compound  space group  system  theory  result
rhombohedral Sr₇CaPt₂O₁₂  #155  T = 600 K  r2SCAN  a-axis κ_ph within one 100 nm crystallite 1.7 W/(m·K); b-axis lattice thermal conductivity of a single 100 nm grain 1.7 W/(m·K); κ_L ∥ c (within one 100 nm grain) 2.1 W/(m·K)
hexagonal AlSe  #186  -  r²SCAN+rVV10  vibrational contribution to the free energy at 50 K 40 meV atom⁻¹; vibrational contribution to the free energy at 100 K 36 meV atom⁻¹; vibrational contribution to the free energy at 200 K 19 meV atom⁻¹; vibrational contribution to the free energy at 298 K -8 meV atom⁻¹; vibrational contribution to the free energy at 600 K -131 meV atom⁻¹; vibrational contribution to the free energy at 1000 K -353 meV atom⁻¹
tetragonal ZrNiBC  #129  -  r2SCAN  plasma frequency 4.7 eV; root mean square electron velocity on the Fermi surface 0.44 ×10⁶ m/s; spin-summed density of states at the Fermi energy 0.48 per eV per atom; λ_ep 0.58; transport e-ph coupling strength (λ_tr) 0.64; phonon energy ħω where cumulative λ_tr(ω) reaches λ_tr/2 27 meV
monoclinic CsVP₂S₇  #5  -  r2SCAN  energy above the hull (EAH) 0.0 meV atom⁻¹; cohesive energy E_c 3.77 eV/atom; ρ 2.72 g/cm^3
tetragonal ordered ZnSe₀.₂S₀.₈  #119  T = 300 K  r2SCAN  median free path of the heat carriers 230 nm; median group velocity of heat-carrying phonons 2.7 km/s; median relaxation time of heat-carrying phonons 77 ps
trigonal BaGeTeO₆  #163  n-type carriers  r²SCAN + spin-orbit coupling  maximum power factor divided by relaxation time at room temperature 2.9 ×10¹⁰ W/(m K² s); maximum power factor divided by relaxation time at 600 K 8.2 ×10¹⁰ W/(m K² s); maximum power factor divided by relaxation time at 900 K 14 ×10¹⁰ W/(m K² s)
AgCd2GaS4  I-42m  holes  r²SCAN + spin-orbit coupling  thermopower at room temperature for a doping level of 1e+18 cm⁻³ 604 μV K⁻¹; thermopower at room temperature for a doping level of 1e+19 cm⁻³ 409 μV K⁻¹; thermopower at room temperature for a doping level of 1e+20 cm⁻³ 237 μV K⁻¹; thermopower at room temperature for a doping level of 1e+21 cm⁻³ 114 μV K⁻¹
monoclinic Zn₂InAsO₆  #15  n-type carriers  HSE06 + spin-orbit coupling  thermopower at room temperature for a doping level of 1e+18 cm⁻³ -322 μV K⁻¹; thermopower at room temperature for a doping level of 1e+19 cm⁻³ -142 μV K⁻¹; thermopower at room temperature for a doping level of 1e+20 cm⁻³ -38 μV K⁻¹
cubic Ag₃TaTe₄  #215  T = 600 K  r²SCAN+rVV10  50% thermal conductivity accumulation frequency 15 1/cm; 90% thermal conductivity accumulation frequency 36 1/cm
orthorhombic PdSeO₃  #62  T = 600 K  r2SCAN  κ-weighted median phonon group velocity for transport along the least conductive direction 1.4 km/s; median lifetime of the phonons responsible for heat conduction along the hardest heat-flow direction 7.0 ps
α-MnMoO4-type CrVO₄  -  -  r²SCAN+U  nearest-neighbour bond length d(V–O) 1.66 Å; nearest-neighbour bond length d(Cr–O) 1.91 Å
trigonal CaMg₂AsP  #156  -  r2SCAN  max. EO coefficient r_ij 0.74 pm/V; largest EO figure of merit n³r 15.2 pm/V; max. EO figure of merit n³r/ε_r (ε_r parallel to the field) 0.99 pm/V
2H-SiC  P63mc  electrons  r²SCAN + spin-orbit coupling  largest ratio of power factor to scattering time at 600 K with a thermopower of at least 100 μV/K in magnitude 15 ×10¹⁰ W/(m K² s); largest ratio of power factor to scattering time at 900 K with a thermopower of at least 100 μV/K in magnitude 30 ×10¹⁰ W/(m K² s)
orthorhombic Zn₂NI  #62  -  r2SCAN  energy above the hull (EAH) 0.0 meV atom⁻¹; cohesive energy E_c 2.59 eV/atom; ρ 5.69 g/cm^3; spin-orbit-corrected formation energy per atom -0.335 eV/atom
rhombohedral Bi₂MgTe₄  #166  -  r²SCAN and r²SCAN+rVV10  clamped-ion dielectric permittivity ε(∞) 14.3; ε_ion 26.6; n 3.78; optical anisotropy Δn 0.635; sub-bandgap reflectance 0.338; optical polarizability 44.9 Å³ per formula unit
rhombohedral SrIn₂SnO₆  #148  T = 600 K  r2SCAN  ω at 50% κ_ph accumulation (100 nm grains) 74 1/cm; ω at 90% κ_ph accumulation (100 nm grains) 179 1/cm